First-principles data

PBE0 predicts that MnClF (space group Pmmn) has an electronic band gap at the PBE0 level of 5.67 eV.
PBE0 predicts that hexagonal CsCuSc2O4 (space group P-6m2, hexagonal) has an electronic band gap at the PBE0 level of 3.39 eV.
PBE0 gives hexagonal CsScO2 (space group P63/mmc, hexagonal) an electronic band gap at the PBE0 level of 4.56 eV.
PBE0 predicts that hexagonal CsLuO2 (space group P63/mmc, hexagonal) has an electronic band gap at the PBE0 level of 4.75 eV.